{"compound": "monoclinic PtInSi2", "space_group": "P21/m, No. 11", "method": "r²SCAN", "heat of formation [eV per atom]": -0.4}
{"compound": "orthorhombic Cu2SiSeS2", "space_group": "Imm2, No. 44", "method": "r²SCAN", "heat of formation [eV per atom]": -0.5}
{"compound": "hexagonal Si2N3H (silicon nitride imide)", "space_group": "P63/m, No. 176", "method": "r²SCAN+rVV10", "heat of formation [eV per atom]": -1.1}
{"compound": "La2CuMnO6", "space_group": "P-1", "method": "r²SCAN+rVV10", "heat of formation [eV per atom]": -2.8}
{"compound": "monoclinic Sr2GaSnN3", "space_group": "P21/c, No. 14", "method": "r²SCAN", "heat of formation [eV per atom]": -0.6}
{"compound": "trigonal In2AsN", "space_group": "P3, No. 143", "method": "r²SCAN+rVV10", "heat of formation [eV per atom]": -0.2}
{"compound": "Rb2PtCr2Te4", "space_group": "Fmmm", "method": "r²SCAN+rVV10", "heat of formation [eV per atom]": -0.7}
{"compound": "hexagonal Zr3O", "space_group": "P6322, No. 182", "method": "r²SCAN", "heat of formation [eV per atom]": -1.5}